Crystal & Symmetry & Case & Method & Remark & Result & experiment \\
\hline
ordered Cd$_{0.2}$Hg$_{0.2}$Zn$_{0.6}$S (11-20) & R3m & 7.8 Å film & PET-OMat-S (machine-learned potential) & - & surface energy per unit area 0.3 J m-2 & - \\
Na3As-type Na$_3$Sb (0001) & - & 9.5 Å film & HSE06@PBE & - & computed lowest direct bandgap 1.110 eV & bulk Na3Sb (α, P63/mmc): band gap 1.1 eV \\
PdZnAl4 & I422 & - & DFT (LDA) & - & computed bandgap 0.0 eV & - \\
C2 Si1 Ta1 (11-20) & P6$_3$mc & 8.0 Å film & DFT-PBEsol & - & surface energy per unit area 2.1 J m-2 & - \\
InGaS2 & R3m & sheet, 4 layers & PET-OMat-S+D3(BJ) (machine-learned potential) & - & energy of cleavage 0.3 J m-2 & - \\
Ag7 Au1 Zn8 & Pm-3m & - & DFT-PBE & doubtful & electronic DOS in a window of about ±0.4 eV centered on the Fermi energy 0.239 states/eV per atom & - \\
SrAl4 & I4/mmm & - & RPBE & - & electronic DOS in a window of about ±0.2 eV centered on the Fermi energy 0.246 states/eV per atom & - \\
O5 Ta2 (010) & Pmmn & 19.7 Å film & DFT-PBE & - & computed bandgap 1.1 eV & bulk O5 Ta2 (phase not stated): band gap 4.0 eV \\